DFT results

crystal & symmetry & functional & result \\
\hline
orthorhombic Mg3In & No. 47 & r2SCAN & average Bader charge of Mg 0.76 e; average Bader charge of In -2.28 e \\
orthorhombic Rb2CdInBr5 & No. 36 & r²SCAN+rVV10 & average Bader charge of Rb 0.85 e; average Bader charge of Cd 1.09 e; average Bader charge of In 0.68 e; average Bader charge of Br -0.69 e \\
triclinic C14H18Br2N2Pd & No. 2 & r²SCAN+rVV10 & average Bader charge of N -1.27 e; average Bader charge of H 0.06 e; average Bader charge of Pd 0.65 e; average Bader charge of C 0.13 e; average Bader charge of Br -0.51 e \\
Sc4CoSe & Pnma & r2SCAN & average Bader charge of Sc 1.18 e; average Bader charge of Co -2.98 e; average Bader charge of Se -1.73 e \\
K2Cd2Si2O7 & P-31m & r2SCAN & average Bader charge of K 0.85 e; average Bader charge of Cd 1.36 e; average Bader charge of Si 3.30 e; average Bader charge of O -1.57 e \\
tetragonal Mn2FeZn & No. 99 & r2SCAN & average Bader charge of Mn 0.16 e; average Bader charge of Fe -0.06 e; average Bader charge of Zn -0.27 e \\
triclinic MnBO3 & No. 2 & r²SCAN+U & average Bader charge of Mn 1.89 e; average Bader charge of B 2.42 e; average Bader charge of O -1.44 e \\
monoclinic CoSeO4·H2O & No. 15 & r²SCAN+U & average Bader charge of Co 1.49 e; average Bader charge of H 0.65 e; average Bader charge of Se 2.99 e; average Bader charge of O -1.16 e \\